Simulation summary

| Compound | System | Functional | Remark | Result |
|---|---|---|---|---|
| a 2-atom Zn cluster on TiN(111), with a full layer of O in the places of the next N | lowest form found, unreacted with the surface | GGA-PBEsol | the same calculation in r2SCAN+rVV10 missed its lab check; an idealized termination | binding energy per atom relative to isolated adatoms (positive = bound) 0.57 eV; E_(N−1) + E_1 − E_N (adsorbed clusters and isolated adatom) 1.14 eV; energy per metal atom referenced to the bulk phase of the metal 0.95 eV; binding energy per atom relative to free atoms (positive = bound) 0.63 eV |
| a 2-atom Co cluster on bare rutile TiO2(110) | lowest form found, unreacted with the surface | HSE06+D3(BJ)//r²SCAN+rVV10 | the same calculation in r2SCAN+rVV10 missed its lab check; an atom lies within the surface; the lowest form lies wholly beneath the top layer; another search's cluster is lower in this method; the program warned about an electronic state; depends on the slab's thickness | binding energy per atom relative to isolated adatoms (positive = bound) 0.02 eV; E_(N−1) + E_1 − E_N (adsorbed clusters and isolated adatom) 0.04 eV |
| 6-atom bismuth nucleus on the surface of monolayer MoSe2 | most stable configuration found, no reaction with the surface | r²SCAN+rVV10 | this method missed its lab check | binding energy per atom relative to isolated adatoms (positive = bound) 1.77 eV; E_(N−1) + E_1 − E_N (adsorbed clusters and isolated adatom) 2.15 eV; binding energy per atom relative to free atoms (positive = bound) 2.10 eV; dissociation energy into adsorbed 4-atom and 2-atom clusters 1.39 eV; dissociation energy into adsorbed 3-atom and 3-atom clusters 2.33 eV |
| Re_3 cluster on α-cristobalite SiO2(101) (2.4 OSiMe3/nm², 2.4 OH/nm²) | most stable configuration found, no reaction with the surface | r²SCAN+rVV10 | this method missed its lab check; an atom lies within the surface; may include a change of the surface itself; rests on an intact structure that is metastable against reacting with the surface | binding energy per atom relative to isolated adatoms (positive = bound) 2.50 eV; E_(N−1) + E_1 − E_N (adsorbed clusters and isolated adatom) 3.85 eV |
| 5-atom Sb cluster on H-terminated Ru(0001), H in fcc sites at full monolayer coverage | most stable configuration found, no reaction with the surface | GGA-PBEsol | the same calculation in r2SCAN+rVV10 missed its lab check; includes the adatoms' reaction with the surface's H; a larger cell may hold a lower, longer shape | binding energy per atom relative to isolated adatoms (positive = bound) -0.13 eV; E_(N−1) + E_1 − E_N (adsorbed clusters and isolated adatom) -0.25 eV |
| Ni3 cluster on Pt(111) | most stable configuration found, no reaction with the surface | RPBE | the same calculation in r2SCAN+rVV10 missed its lab check | binding energy per atom relative to isolated adatoms (positive = bound) 0.16 eV; E_(N−1) + E_1 − E_N (adsorbed clusters and isolated adatom) 0.41 eV; energy per metal atom referenced to the bulk phase of the metal 0.58 eV; binding energy per atom relative to free atoms (positive = bound) 3.56 eV |
| Mg_6 cluster on the hydroxylated (-111) surface of monoclinic HfO2 with 2.3 nm⁻² terminal OH and 2.3 nm⁻² bridging OH | most stable configuration found, no reaction with the surface | r²SCAN+rVV10 | this method missed its lab check; the program warned about an electronic state | binding energy per atom relative to isolated adatoms (positive = bound) 0.37 eV; E_(N−1) + E_1 − E_N (adsorbed clusters and isolated adatom) 0.49 eV; energy per metal atom referenced to the bulk phase of the metal 0.59 eV; binding energy per atom relative to free atoms (positive = bound) 1.22 eV; dissociation energy into adsorbed 4-atom and 2-atom clusters -0.01 eV; dissociation energy into adsorbed 3-atom and 3-atom clusters 0.34 eV |
| 6-atom Zn cluster on a free-standing MoS2 monolayer with 1/16 of the top-layer S atoms removed | most stable configuration found, no reaction with the surface | r²SCAN+rVV10 | this method missed its lab check; each separated part has a vacancy of its own; a larger cell may hold a lower, longer shape | binding energy per atom relative to isolated adatoms (positive = bound) -0.14 eV; E_(N−1) + E_1 − E_N (adsorbed clusters and isolated adatom) -0.23 eV; dissociation energy into adsorbed 4-atom and 2-atom clusters -0.27 eV; dissociation energy into adsorbed 3-atom and 3-atom clusters -0.39 eV |
| Bi_2 cluster on hydroxylated α-Al2O3(0001) with 15.3 bridging OH groups per nm² | most stable configuration found, no reaction with the surface | r²SCAN+rVV10 | this method missed its lab check; the flat form isn't level | binding energy per atom relative to isolated adatoms (positive = bound) 1.14 eV; E_(N−1) + E_1 − E_N (adsorbed clusters and isolated adatom) 2.28 eV; binding energy per atom relative to free atoms (positive = bound) 1.43 eV |
| a 2-atom Ti cluster on bare NiAl(110) | lowest form found, unreacted with the surface | r²SCAN+rVV10 | this method missed its lab check | binding energy per atom relative to isolated adatoms (positive = bound) -0.02 eV; E_(N−1) + E_1 − E_N (adsorbed clusters and isolated adatom) -0.03 eV; energy per metal atom referenced to the bulk phase of the metal 0.99 eV; binding energy per atom relative to free atoms (positive = bound) 3.88 eV |
| Nb2 cluster on Ir(111) | most stable configuration found, no reaction with the surface | RPBE | the same calculation in r2SCAN+rVV10 missed its lab check | binding energy per atom relative to isolated adatoms (positive = bound) -0.25 eV; E_(N−1) + E_1 − E_N (adsorbed clusters and isolated adatom) -0.50 eV; energy per metal atom referenced to the bulk phase of the metal 0.06 eV; binding energy per atom relative to free atoms (positive = bound) 6.33 eV |
| Nb_6 cluster on uncovered β-Mo2N(001) | most stable configuration found, no reaction with the surface | r²SCAN+rVV10 | this method missed its lab check; rests on an intact structure that is metastable against reacting with the surface; the slab's magnetism may be an artefact | binding energy per atom relative to isolated adatoms (positive = bound) 0.88 eV; E_(N−1) + E_1 − E_N (adsorbed clusters and isolated adatom) 1.12 eV; energy per metal atom referenced to the bulk phase of the metal 0.79 eV; binding energy per atom relative to free atoms (positive = bound) 5.97 eV; dissociation energy into adsorbed 4-atom and 2-atom clusters 1.33 eV; dissociation energy into adsorbed 3-atom and 3-atom clusters 2.18 eV |